DFT results

Compound; System; Method; Remark; Initial-state Al 2p core-level binding energy shift relative to the pristine crystal for an atom 5.8 Å from the defect center [eV]
wurtzite AlN; N–Hf defect pair (N_i–Hf_Al), charge state 0; DFT (r2SCAN); such values missed their lab check, which had only other elements; 0.33